Compound	Symmetry	Method	Magnetic moment per atom [Bohr magnetons per atom]
Mn19Ge12	C2	DFT (r2SCAN)	1.66
Zr2PdZn	P4/mmm	DFT (r2SCAN)	0.00
Fr2CrF5	P4/mmm	r2SCAN+U	0.00
Cs2CdMnBr6	R-3m	r2SCAN+U+rVV10	0.00
La6Cu6O17	C2/m	DFT (r2SCAN)	0.00
Zr4Ti3Co2	C2/m	DFT (r2SCAN)	0.00
LaMn2P2	I4/mmm	DFT (r2SCAN)	0.00
CsPuBr2Cl6	P-1	r2SCAN+rVV10	0.30
Ca2Co2CP2	C2/m	DFT (r2SCAN)	0.00
LaB12H12	P31c	DFT (r2SCAN)	0.04
Cr3N	C2221	DFT (r2SCAN)	0.00
Na2LiNpO4	P2/m	DFT (r2SCAN)	0.25